DFT results

With GIPAW in r2SCAN-L, on the structure from r2SCAN, we obtain for Be3B2C (Pnma) (element: B) a largest span of ¹¹B's shielding of 30.4 ppm.